Computed values

With HSE06-D3(BJ)//r2SCAN+rVV10, we obtain for the etch step CH3F(g) → CH3 (on 1 Si) + F (on 1 Si) (CH3F breaking its C-F bond) on bare 4H-SiC(11-20) (1.07 nm² cell) (remark: not checked against measurements; a lower path may exist; a spin crossing wasn't calculated) an intrinsic activation energy (relative to the adsorbed reactant) of 0.94 eV and a transition state energy with respect to the separated reactants of 0.20 eV.
Calculations on the reaction SiH4(g) → SiH3* + H* (dissociative adsorption) at the two atoms of one dimer (bare Si and bare Si) on otherwise hydrogen-terminated Si(001) 2x1 surface (slab model with a 2.36 nm² lateral cell) with RPBE//r2SCAN+rVV10 (remark: r2SCAN+rVV10 missed its lab check on barriers) yield an activation barrier from the adsorbed state of 0.27 eV, an ETS relative to separated reactants of 0.34 eV, an Ea,rev of 2.14 eV and an Ea,overall (largest energy increase from any state to a later one) of 0.34 eV.